transition-state theory on rev-vdW-DF2//r²SCAN+rVV10 (no better than guessing on published processes) predicts that the initial uptake of TaCl5 after the inhibitor aniline (100 Pa; a layer with a one-molecule gap in each cell wherever it stays) on clean Cu(111) vs. SiOCH modelled as methylated a-SiO2 with 2.8 Si-CH3/nm² and 1.4 OH/nm² (precursor at 10 Pa) (remark: this method missed its lab check on sticking probabilities; first steps on ideal surfaces, not a film's selectivity; one patch of a glass that a learned potential made; the limits are for a further step that takes 1 s or no time; the slab may have a lower form; this approach missed its lab check on selectivity; uptake on SiOCH is rough) has a lower limit of log10 of the uptake-rate ratio Cu(111)/SiOCH at 250 °C of -2.8, a lower limit of log10 of the uptake-rate ratio Cu(111)/SiOCH at 400 °C of -4.8, a lower limit of log10 of the uptake-rate ratio Cu(111)/SiOCH at 550 °C of -6.1, an upper end of the range of log10(rate on Cu(111) / rate on SiOCH) for uptake at 250 °C of 2.3, an upper end of the range of log10(rate on Cu(111) / rate on SiOCH) for uptake at 400 °C of 2.7 and an upper end of the range of log10(rate on Cu(111) / rate on SiOCH) for uptake at 550 °C of 2.8.